monoclinic PdSCl in C2/m / rev-vdW-DF2 / formation energy: -0.48 eV/atom
trigonal TbIn₄Te₅ (terbium indium telluride) in P3m1 / r2SCAN+rVV10 / volume: 33.4 Å³/atom